We ran r²SCAN+rVV10 on CrVF$_5$ [C2/c] and found that its formation energy is -3.04 eV/atom.
We ran r²SCAN+rVV10 on PtI$_3$Cl [Pc] and found that its formation energy is -0.26 eV/atom.
We ran r²SCAN on Be4AlPS4 [I-4] and found that its formation energy is -1.02 eV/atom.
Experiment gives NaCN (cubic, Fm-3m) a formation enthalpy of -87.49 kJ/mol. We ran r²SCAN on NaCN [Imm2] and found that its formation energy is -0.29 eV/atom.